Calculated properties

r²SCAN gives a (101)-oriented surface of SrMgGa3 [#119] (top layer Sr, then Ga) a work function of 2.20 eV.
r²SCAN predicts that a (001)-oriented surface of Ti3Si [#86] (top layer Si (out of TiSi), then Ti (out of TiSi) and Ti) has a work function of 4.32 eV.